We ran PET-MAD, by heating in classical dynamics on BiY$_3$Te$_2$ [Immm] (temperature: 1200) and found that its T$_s$ (first symmetry-changing transition of the MD-averaged structure, universal ML potential) is 112 K.